Calculated properties

We ran PBE0-D3(BJ) on gaseous SbH2(NEt2) and found that its shortest Sb-H bond length (center to ligand) is 1.711 Å, its longest antimony-hydrogen distance from centre to ligand is 1.726 Å, its r(Sb-N) between the central atom and the ligand is 2.036 Å, its intrinsic atomic orbital charge on the central Sb is 0.56 e and its q(Sb) of the central atom from Bader analysis is 1.19 e.
We ran ωB97X-D3(BJ) on gaseous SbH2(vinyl)⁺ (doublet, rearranged, cation of: dihydrido(vinyl)antimony) and found that its shortest Sb–H distance is 1.697 Å and its shortest Sb–C distance is 2.434 Å.